[r2SCAN meta-GGA] ZnGa2SeSTe2 (P1), -2% biaxial strain in the (100) plane: volume = 26.0 Å³/atom
[r2SCAN meta-GGA] rhombohedral barium rhodium chloride BaRhCl6 (R-3m) (remark: without LO-TO splitting): highest zone-center phonon = 341 cm-1
[HSE06 hybrid DFT] Mg2Pb2SSe3 (P3m1): volume = 31.5 Å³/atom
[DFT (PBEsol)] monoclinic cadmium nickel oxide Cd5NiO6 (C2/m): formation energy = -0.95 eV/atom
[mBEEF] AgCu2PS4 (Pmn21), +1.6% biaxial strain in the (001) plane, other dimensions held: calculated smallest direct gap = 1.721 eV
[evGW@r2SCAN] triclinic CuGeF6 (P-1), -1.5% biaxial strain in the (001) plane, other dimensions held: calculated band gap = 9.43 eV
[SevenNet-0+D3(BJ) (machine-learned potential)] monoclinic silver gold bromide AgAuBr4 (C2/c): highest zone-centre vibration of the computed cell = 214.0 cm⁻¹
[PET-OMat-S (machine-learned potential)] orthorhombic Al2GaBP4 (Pmm2): mean lattice thermal conductivity at 300 K = 31.16 W/(m K), mean lattice thermal conductivity at 300 K with a single isotope of each element = 31.86 W/(m K)
[DFT (PBEsol)] zinc-blende cadmium monosulfide, +2% uniaxial strain along [110]: energy relative to the unstrained cell = 1.504 meV/atom, uniaxial stress, positive in tension = 0.982 GPa
[DFT (PBEsol)] tetragonal indium aluminum antimonide InAl4Sb5 (I-4): hole mass (harmonic mean over directions) = 0.149 m_e, shear modulus (Hill average) = 27.23 GPa, Young's modulus (Hill average) = 69.45 GPa, elastic constant C11 = 82.31 GPa, elastic constant C12 = 33.11 GPa
[PET-OMat-S (machine-learned potential)] tetragonal cadmium mercury telluride CdHg3Te4 (I-42m), +4.5% shear strain between [001] and [110] (remark: without LO-TO splitting): highest zone-center phonon = 136 cm-1
[r2SCAN meta-GGA] rhombohedral strontium calcium arsenide Sr7CaAs4 (R3m), on the lattice of Sr7CaP4: mean distance to the nearest neighbour = 2.980 Å, mean distance from the As site to its 6 nearest neighbours = 3.019 Å
[r2SCAN meta-GGA] tetragonal strontium calcium hafnium nitride SrCaHf2N4 (P4mm), -0.8% biaxial strain in the (001) plane: strain normal to the (001) plane = 0.738 %
[PET-OMat-S+D3(BJ) (machine-learned potential)] hexagonal Ga2TeS (P63mc), at 2 GPa: lowest optical phonon at the zone centre (negative if imaginary) = 24.09 cm⁻¹
[vdW-DF2] orthorhombic PbSiO4 (Cmmm) (remark: doubtful: the gap is so narrow that the bands may be crossed or inverted): calculated smallest direct gap = 0.017 eV
[MS1] orthorhombic BiSc4As2Te (Cmmm): volume = 23.5 Å³/atom